| compound | symmetry | case | theory | minimum optical phonon frequency ω_min at the Γ point (imaginary modes negative) [cm⁻¹] |
|---|---|---|---|---|
| VH2 (vanadium dihydride) | Fm-3m | at the lattice parameters of TiH2 | MACE-MPA-0 (machine-learned potential) | 921.9 |